## CaAg2Si2 [I4/mmm], -2.4% biaxial strain in the (100) plane
r2SCAN+rVV10 results
density of states within about 0.2 eV of the Fermi level: 0.260 states/eV per atom
energy relative to the unstrained cell: 13.15 meV/atom
mean in-plane stress, positive in tension: -4.842 GPa

## TaSn2S6 [R-3], on the lattice of VSn2S6
r2SCAN+D3(BJ) results
density of states within about 0.2 eV of the Fermi level: 0.208 states/eV per atom

## InB3NP3 [Pm]
optB88-vdW results
density of states within about 0.2 eV of the Fermi level: 0.204 states/eV per atom

## BaScGeF [P4/nmm], on the lattice of BaAlGeF
PBEsol results
density of states within about 0.2 eV of the Fermi level: 0.489 states/eV per atom

## W8Pt [I4/mmm], at 8 GPa
PBEsol results
density of states within about 0.2 eV of the Fermi level: 0.800 states/eV per atom

## L12 Pt3Al, +1.6% biaxial strain in the (110) plane, other dimensions held
MN12-SX results
density of states within about 0.2 eV of the Fermi level: 0.512 states/eV per atom
mean Fermi velocity: 5.225 10⁵ m/s

## V3Si4Ge2 [C2]
SCAN+rVV10 results
density of states within about 0.2 eV of the Fermi level: 0.546 states/eV per atom

## RuPd3 [Pm-3m]
PBEsol results
density of states within about 0.2 eV of the Fermi level: 1.532 states/eV per atom
shear modulus (Hill average): 99.03 GPa
Young's modulus (Hill average): 260.9 GPa
elastic constant C11: 321.6 GPa
elastic constant C12: 195.8 GPa
elastic constant C44: 134.2 GPa

## Ti2V2Si2C [Cm], at 3 GPa
LDA results
density of states within about 0.2 eV of the Fermi level: 0.679 states/eV per atom

## TiNbRu3Al3 [Pmm2]
SCAN results
density of states within about 0.2 eV of the Fermi level: 0.687 states/eV per atom

## Ta2WMo6 [C2/m], +2% uniaxial strain along [001], other dimensions held
HSE06 results
density of states within about 0.2 eV of the Fermi level: 0.389 states/eV per atom
energy relative to the unstrained cell: 8.476 meV/atom
uniaxial stress, positive in tension: 8.424 GPa

## HfV5Cr2 [I4/mmm]
PBEsol results
density of states within about 0.2 eV of the Fermi level: 1.581 states/eV per atom
shear modulus (Hill average): 35.63 GPa
Young's modulus (Hill average): 100.6 GPa
elastic constant C11: 283.8 GPa
elastic constant C12: 147.2 GPa
elastic constant C13: 143.7 GPa